compound, space group, system, method, remark, surface energy σ [J m-2]
(10-10)-oriented Ag₅Cu₄ surface, P31m, film 4.1 angstroms in thickness, LDA, doubtful: it includes the strain energy of another functional's geometry, 1.5